At the PET-OMAD-S (machine-learned potential) level, RuIr3 in Pm-3m shows a formation energy per atom of -0.02 eV/atom.
At the GGA-PBEsol level, HfBa$_2$S$_2$Te$_2$ in I4/mmm, tetragonal shows a formation energy per atom of -1.77 eV/atom.
According to PET-OMAD-S (machine-learned potential), Y2C in P-3m1 has a formation energy per atom of -0.32 eV/atom.
At the HSE level, zinc blende beryllium telluride (remark: doubtful: it includes the strain energy of another functional's geometry) shows a formation energy per atom of -0.49 eV/atom.